Simulation summary

O at the Σ11 (332)[1-10] symmetric tilt grain boundary in fcc Cu, most stable site, one solute atom per 1.20 nm²
functional: r²SCAN
shortest O-Cu distance from the solute: 2.07 Å
Bader charge of the O solute: -1.12 e
Voronoi volume of the O solute: 8.9 Å³